Calculated properties

LuRuO4 (P21/c, No. 14) was studied in DFT (r2SCAN), where its mean net atomic charge of Lu from Bader analysis equals 2.25 e, its mean net atomic charge of Ru from Bader analysis equals 2.16 e and its mean net atomic charge of O from Bader analysis equals -1.10 e.